Simulation summary

Calculations on Li3SrSiO3N (P-1) with DFT-HSE06 yield a calculated band gap of 4.83 eV.

Calculations on B2 Be3 N2 O3 (#160) with DFT-r2SCAN yield a B0 of 285 GPa.

With DFT-HSE06, we obtain for CaMg3Ni2H8 (P-1) a calculated Eg^dir of 2.16 eV.

Calculations on Ca7 Cd4 Sb4 Te5 (#164) with G0W0@r²SCAN (with r²SCAN's spin-orbit coupling added) yield a calculated spin-orbit-corrected G0W0 minimum direct gap of 1.18 eV.

Calculations on Al6 Mg1 O10 (#8) with DFT-r2SCAN yield a B0 of 207 GPa.

With DFT-r2SCAN, we obtain for AlTaN2 (P63/mmc) a crystallographic density Dx of 10.34 g/cc, an E_hull (compound itself excluded from the hull) of 102 meV per atom, a cohesion energy of 6.67 eV per atom and a density of states at the Fermi level of 0.01 per eV per atom.

With DFT-r2SCAN, we obtain for a neutral nitrogen vacancy in B3 C3 N2 (#187) (under nitrogen-rich conditions) a formation enthalpy of 6.89 eV.

Calculations on Cd1 Mg4 Te5 (10-10) (#156) with HSE06, as a correction to r²SCAN+rVV10 yield an ionization energy of the lowest-energy surface (HSE06) of 6.06 eV and an EA (HSE06) of 3.56 eV.

With DFT-r2SCAN, we obtain for Hf2 N3 Ti1 (#164) a B0 of 275 GPa.

Calculations on Ag1 Al2 Li1 O8 Zn4 (#14) with DFT-r2SCAN yield a shear modulus μ of 42 GPa and a Young's modulus of elasticity of 115 GPa.

With DFT-r2SCAN, we obtain for Co3Al2Si (P-3m1) a heat of formation of -0.53 eV per atom.

With DFT-HSE06, we obtain for BiSc3O6 (Ia-3) a calculated band gap of 3.08 eV.

Calculations on a neutral O vacancy in Ag4Ir4O13 (F-43m) (O-rich) with DFT-r2SCAN yield a formation enthalpy of -0.80 eV.

With DFT-r2SCAN, we obtain for Be4 Ir7 Si3 (#166) a volume of 11.7 Å^3/atom.

With DFT-r2SCAN, we obtain for La3 Ni4 Sc1 (#25) a volume of 21.1 Å^3/atom.

With rev-vdW-DF2, we obtain for F64 Hg1 Sb16 Zn7 (#12) a heat of formation of -2.34 eV per atom.